{"formula": "AlB₃N₄", "sg": "#44", "case": "at 4.5 GPa", "xc": "GLLB-SC", "calculated lowest direct band-gap energy E_dir [eV]": 4.922}